crystal  space group  system  theory  remark  result
Cu₂Pd₃Sr  P6/mmm, No. 191  -  revTPSS  -  N(E) within ~0.4 eV of EF 0.527 states/eV per atom
K2SnBr4  C2/m  (100) surface, 12.4 Å film  r2SCAN meta-GGA  -  ionisation energy 6.5 eV
Li₂O  P4₂/mnm, No. 136  (110)-oriented surface, slab thickness = 12.1 Å  TASK  -  ionisation energy 2.8 eV
SnAg₂Au  I-4m2, No. 119  Pt_Ag center (site 1 of 2), site fraction 1/16  PET-OMat-S (machine-learned potential)  -  energy of substitution -0.4 eV
CuLuBaS₃  Cmcm, No. 63  -  MS0  doubtful: it includes the strain energy of another functional's geometry  E_f -1.8 eV per atom
CuCo₄Ti₅  P4/mmm, No. 123  (110)-oriented surface, slab thickness = 6.2 Å  PET-OMat-S (machine-learned potential)  -  E_surf 1.7 J m-2
PdTiSi  Pnma, No. 62  (001)-oriented surface, slab thickness = 11.0 Å  MACE-MPA-0 (machine-learned potential)  -  E_surf 2.1 J m-2
In3Ga3As2Sb4  Pmm2  Cd substituting for Ga (site 1 of 3), 1 in 6  HSE06 hybrid DFT  doubtful: it includes the strain energy of another functional's geometry  energy of substitution 0.8 eV
Zn₆HgMgSeSTe₆  Cm, No. 8  -  r2SCAN meta-GGA  -  E_f -0.6 eV per atom
RuCo₃La₂Ge₄  P-4m2, No. 115  neutral V_Co center (site 2 of 3), 30-site supercell  r2SCAN meta-GGA  doubtful  total spin moment ms of the cell 3.28 μB
WMoSr₂O₈  I-4m2, No. 119  -  HSE06 hybrid DFT  -  calculated bandgap 5.8 eV
CaPtGa2  -  (010) film, about 10 Å thick  r2SCAN meta-GGA  -  N(E) within ~0.2 eV of EF 0.429 states/eV per atom
Ni₅Pt₃Ge₃Si₅  Cm, No. 8  Ru_Ni center (next to 3 Ge, 3 Ni, 1 Pt and 3 Si), site fraction 1/10  MACE-MPA-0 (machine-learned potential)  -  energy of substitution -0.1 eV
Sn₆Pd₅Mg₄  Cm, No. 8  Pb_Mg center (site 3 of 4), site fraction 1/12  r2SCAN+SOC  -  N(E) within ~0.4 eV of EF 0.375 states/eV per atom
Sr2P2O7  C2/m  -  r2SCAN meta-GGA  -  lattice constant a 7.167 Å; unit-cell edge length b 9.622 Å; c-axis lattice parameter 4.771 Å; conventional unit-cell parameter β 99.67 deg
ZnAgTi₄  -  (110) film, t ≈ 8 Å, outermost Ag atoms replaced with Li  HSEsol  -  calculated bandgap 0.0 eV